Compound & Symmetry & Theory & Result \\
\hline
monoclinic InHfF$_{5}$ & P2$_{1}$/c, no. 14 & r²SCAN & m$_{e}$* 1.80 m0 \\
monoclinic Mg$_{5}$VO$_{6}$ & C2/m, no. 12 & r2SCAN+U & shear modulus μ 129 GPa; Young's modulus (Y) 309 GPa; Poisson's ratio 0.20; theoretical density 3.93 g/cm3; modulus of hydrostatic compression 170 GPa; universal anisotropic index 0.02 \\
PtAg5Zn6 & Immm & r²SCAN & mean atoms-in-molecules (AIM) basin volume for Pt 20.5 Å3; mean atoms-in-molecules (AIM) basin volume for Ag 17.6 Å3; mean atoms-in-molecules (AIM) basin volume for Zn 12.5 Å3 \\
IrIn8Bi2 & P-1 & r²SCAN & Bader partial charge averaged over Ir sites -1.27 e; Bader partial charge averaged over In sites 0.23 e; Bader partial charge averaged over Bi sites -0.28 e \\
tetragonal K$_{2}$CaCdAs$_{2}$ & P$\bar{4}$m2, no. 115 & r2SCAN+rVV10 & formation energy from the elements -0.84 eV atom⁻¹ \\
La3Mg3Zn8 & Immm & r²SCAN & Zn–Zn nearest-neighbor distance 2.51 angstrom; distance between the nearest magnesium and zinc atoms 2.72 angstrom; distance between the nearest lanthanum and zinc atoms 3.20 angstrom \\
TlPmGeBr6 & P312 & r2SCAN+rVV10 & volume per atom 35.4 Å³ per atom \\
CsTlThBr6 & P-31c & r2SCAN+rVV10 & distance between the nearest thorium and bromine atoms 2.84 angstrom; distance between the nearest thallium and bromine atoms 3.32 angstrom; distance between the nearest cesium and bromine atoms 3.63 angstrom \\
tetragonal SrPtCuAs$_{2}$ & P4/nmm, no. 129 & r²SCAN & interband imaginary permittivity ε″ at 0.5 eV 48; interband imaginary permittivity ε″ at 0.75 eV 33; interband imaginary permittivity ε″ at 1 eV 28; interband imaginary permittivity ε″ at 1.25 eV 21; interband imaginary permittivity ε″ at 1.5 eV 18; interband imaginary permittivity ε″ at 2 eV 6.8 \\
V3TeI4Br3 & P1 & r2SCAN+U+rVV10 & energy above the ground-state hull 141 meV/atom; theoretical density 5.02 g/cm3; energy of formation including the spin-orbit interaction -0.678 eV atom⁻¹ \\
tetragonal Hf$_{2}$GeSb$_{3}$ & P$\bar{4}$m2, no. 115 & r²SCAN & electronic density of states at the Fermi level N(E$_{F}$) 0.32 per eV per atom \\
rhombohedral Na$_{4}$Ac$_{3}$PuS$_{8}$ & R$\bar{3}$m, no. 166 & r2SCAN+rVV10 shifted to the HSE06 gap & n(0) 2.08; high-frequency dielectric constant ε$_{∞}$ 4.35; index of refraction at 589 nm 2.15; optical birefringence (λ → ∞) 0.112; birefringence at 589 nm 0.131; absorption threshold for vertical transitions at α = 1 μm⁻¹ 3.05 eV \\